compound	space group	case	functional	remark	result
CHCCCCH adsorbed on Mo(110)	-	-	optB88-vdW//rev-vdW-DF2	the same calculation in rev-vdW-DF2 missed its lab check	formation energy relative to CH4(g) and H2(g) 4.70 eV
bare Si0.75Ge0.25(001)-2×1 surface, epitaxially strained to silicon (−1.0%)	-	reaction PH3(g) → PH2* + H* (dissociative adsorption) at the two atoms of one dimer (bare Ge and bare Ge), A = 2.36 nm² per surface cell	rev-vdW-DF2//r2SCAN+rVV10	r2SCAN+rVV10 missed its lab check on barriers; one random arrangement of the alloy; the adsorbed state is at another site	forward reaction barrier from the adsorbed state 1.13 eV
bare amorphous InGaZnO4	-	C atom (in C2H5; bonded to 3 H and C) of reacted AlEt3 (split into C4H10Al (on O) and C2H5 (on Ga)), coverage 0.86 per nm²	PBEsol ΔSCF on r2SCAN+rVV10 geometries	its lab check passed, but had no case like this; one small patch, and a learned potential made the glass; other products may be lower	carbon 1s ionisation energy referred to the adsorbate-free surface's vacuum level after calibration against a single measured line 290.56 eV
cubic Ge	Fd-3m, #227	relaxed shear on the (111) plane in the [11-2] direction at a fixed hydrostatic pressure of −2 GPa, stress and strain measured from equilibrium at that pressure	HSE06 on r2SCAN geometries	on a coarse k-mesh that may miss the band edges	E_g at σ_max(r2SCAN) 0.00 eV
pristine Si0.5Ge0.5(100) with tilted dimers in a p(2×2) arrangement	-	reaction SiH2Cl2 → SiH2Cl* + Cl*, A = 1.22 nm² per cell	HSE06-D3(BJ)//r2SCAN+rVV10	not checked against measurements; one random arrangement of the alloy	reaction energy with the products still adsorbed, referenced to the separated reactants -2.00 eV
the gas-phase reaction SiF3(NHiPr) → SiHF3 + HN=CMe2	-	-	transition-state theory on r2SCAN-D4//PBE0-D3(BJ)	not checked against measurements	log10 of the high-pressure-limit rate constant in s⁻¹ at 200 °C -17.3; log10 of the high-pressure-limit rate constant in s⁻¹ at 300 °C -12.0; log10 of the high-pressure-limit rate constant in s⁻¹ at 400 °C -8.3
amorphous SiOCN (hydrogen content 11 at.%, cell composition Si40O40N18C10H14)	-	reaction Si-N + NH3 → Si-NH2 + H-N of one molecule with one Si-N bond, single site picked for low TS energy, d(Si–N) = 1.8 Å, attacked Si coordination 1 O + 2 N + 1 C, leaving N coordination 3 Si, ∠Si–N–Si = 111° and 131° from that bond	transition-state theory on r2SCAN+rVV10	not checked against measurements; the glass is a bond-switching model; other bonds change too; includes the molecule's move from another atom, where it may react more easily; rough, as the saddle's unstable mode wasn't resolved; no tunnelling or back reaction	log10 of the pre-exponential factor in s⁻¹ at 25 °C, including the zero-point contribution 12.9; log₁₀ of the elementary-step rate constant in s⁻¹ once the molecule has reached the bond, at 400 °C 7.2; log10 of the pre-exponential factor in s⁻¹ at 400 °C, including the zero-point contribution 12.7; log₁₀ of the elementary-step rate constant in s⁻¹ once the molecule has reached the bond, at 900 °C 9.5; log10 of the pre-exponential factor in s⁻¹ at 900 °C, including the zero-point contribution 12.7
H2SO4-assisted hydrolysis of the Si–N bond in the silicon nitride cluster model SiF3-NHSiH3 in aqueous solution	-	3 extra explicit H2O, [preassociated etchant] = 1 M, associative mechanism	B3LYP-D4/C-PCM	this method missed its lab check; rough, as its top isn't a saddle; ωB97M-V's Si-N barriers are far below those from measured etch rates	free-energy increase ΔG at 25 °C between the two states identified by ωB97M-V as setting the barrier 39.7 kJ mol⁻¹
ligand-exchange equilibrium [Ta(C2O4)(OH)3(H2O)] + C2H2O4 ⇌ [TaO(C2HO4)(C2O4)(H2O)2] + H2O in water	-	ligand, in any protonation state: oxalate	PBE0-D3(BJ)/SMD//B3LYP-D4 with 12 explicit outer waters	not checked against measurements, and ωB97M-V/SMD's mean absolute error on binding constants is 1.8 log units	log K at 25 °C 2.7
c-Si	-	Cl interstitial, q = +1, defect density 1×10²⁰ cm⁻³, without phonon-carrier scattering	r2SCAN + T-matrix and Boltzmann transport	this method missed its lab check on dopants that give free carriers; rough, as an atom is too loosely held to be harmonic	phonon thermal conductivity at 200 K 147 W m⁻¹ K⁻¹; phonon thermal conductivity at 400 K 74.0 W m⁻¹ K⁻¹; phonon thermal conductivity at 600 K 50.6 W m⁻¹ K⁻¹
gaseous CFBrI2	-	name: bromofluorodiiodomethane	ωB97X-D3(BJ)	-	θ_I-C-I 111 deg
dried amorphous SiO2, with strained, exposed Si and 1.4 free OH per nm²	-	S atom (bonded to H and C, and to Si of the surface) of intact adsorbed EtSH, coverage 0.69 per nm²	r2SCAN ΔSCF on r2SCAN+rVV10 geometries	its lab check passed, but had no case like this; one small patch, and a learned potential made the glass; the surface is metastable, as it has a lower form; at best metastable, as a reacted form is lower	sulfur 2p3/2 ionisation energy referred to the adsorbate-free surface's vacuum level after calibration against a single measured line 170.91 eV
HCOOH on Cl-precovered Rh(111) (6.0 Cl/nm²)	-	in-plane cell area 1.01 nm²	r2SCAN+rVV10//rev-vdW-DF2	the same calculation in rev-vdW-DF2 missed its lab check on clean surfaces; the slab's lower magnetic state isn't used	adsorption energy (negative values indicate binding) -0.93 eV
NbRh	Pmma	(011) top surface, current along [01-1], single crystal with fully diffuse surfaces	PBEsol + a Boltzmann size-effect model	not checked against measurements; its bulk resistivity comes from a calculation that missed its lab check; the lattice has imaginary phonons at 295 K in one or more functionals	295 K resistivity of a 5 nm-thick film 35.5 μΩ·cm; 295 K resistivity of a 10 nm-thick film 31.0 μΩ·cm; 295 K resistivity of a 20 nm-thick film 28.9 μΩ·cm
tetragonal TaGa3	I4/mmm, #139	-	PBEsol + Boltzmann transport with electron-phonon scattering	the same calculation in r2SCAN missed its lab check	ρ_a(295 K), phonon-limited 27.0 μΩ·cm; ρ_c(295 K), phonon-limited 29.7 μΩ·cm; phonon-limited resistivity 3/Tr(σ) at 295 K 27.8 μΩ·cm; electron mean free path at 295 K, ρλ/ρ_ph 13.0 nm
amorphous In-Zn-O with In:Zn = 1:1	-	In atom (bonded to 6 O; to 5 O without the defect; 2.89 Å from the defect) at interstitial H (charge +1; as a hydroxyl; nearest metals In at 2.6 Å, Zn at 2.6 Å, In at 2.7 Å, In at 2.9 Å and In at 3.0 Å)	r²SCAN	not checked against measurements; a learned potential made the glass; includes a lasting rearrangement of the glass; without the cell's charged background, about 0.2 eV higher per unit of positive charge; with the core hole its sign may differ	initial-state In 1s core-level shift (CLS) from the mean In binding energy in the defect-free film 0.37 eV; initial-state ΔBE(In 1s) vs. the same atom without the defect 0.13 eV
bare ruthenium(0001)	-	reaction Hf(NO3)4 → HfN4O12* (with its ring open) at a full inhibitor layer of bis(dimethylamino)dimethylsilane (bound by SiMe2(NMe2)2 → SiC6H17N2* + ½ H2; 1.9 per nm²), less one molecule per cell,, A = 1.57 nm² per cell	optB88-vdW//r2SCAN+rVV10	not checked against measurements; other bonds change too	reaction energy with the products still adsorbed, referenced to the separated reactants -6.73 eV
gas-phase reaction ZrCl3(NEtMe) → ZrHCl3 + MeN=CHMe	-	-	PBE0-D3(BJ)	not checked against measurements	ΔrH(298 K) 225.5 kJ mol⁻¹; reaction entropy change at 298 K, 1 bar 165 J/(mol K)
a free-standing (110) film of 6 cation layers cut from rutile (P42/mnm) TiO2	-	bare	one-shot HSE06 on r2SCAN+rVV10 orbitals and geometries	not checked against measurements	surface energy (mean of both faces) 0.49 J m⁻²
second intermediate in the aqueous cleavage of the Si-O bond of SiF3-OAs(OH)2 (a cluster model of arsenic-doped oxide) by OH⁻	-	3 further explicit waters, etchant at 1 mol/L, associative path; at this point: adduct	B3LYP-D4/C-PCM	-	Si–O distance to the leaving group 1.757 Å
clean Si-Co-Si trilayer-terminated CoSi2(111)	-	O atom (in CHO; bonded to C, and to Si of the surface) of reacted HCOOH (split into OH (on Si) and CHO (on Co and Si)), areal coverage of 0.91 per square nanometer	RPBE ΔSCF on r2SCAN+rVV10 geometries	its lab check passed, but had no case like this; other products may be lower	O 1s BE (vs. E_F, one-point calibration to experiment) 531.71 eV
the gas-phase dissociative ionization e⁻ + Lu(OH)3 → Lu(OH)2⁺ + OH + 2 e⁻	-	-	r2SCAN-D4//ωB97X-D3(BJ)	not checked against measurements	0 K thermochemical limit for the reaction 11.11 eV
parallel-oriented vdW heterobilayer of PtS2 on GaS whose stacking order changes from AbbA BcA to AbbA CaB by in-plane translation	-	registry given bottom first, anions in caps, strained to a shared lattice constant a	rev-vdW-DF2	not checked against measurements	in-plane lattice parameter a 3.573 Å; change in electrostatic potential difference across the slab (vacuum above minus vacuum below) 127.6 mV; switchable 2D polarization (half the absolute change in out-of-plane dipole moment per unit area) 0.565 pC/m
isolated neutral He–Ta atom pair	-	CM-frame energies, classical scattering off the repulsive wall of the lowest electronic state found	scalar-relativistic LDA	not checked against measurements	σ_MT(E = 100 eV) 1.71 Å²; σ_MT(E = 300 eV) 0.893 Å²; σ_MT(E = 1000 eV) 0.384 Å²; σ_MT(E = 3000 eV) 0.155 Å²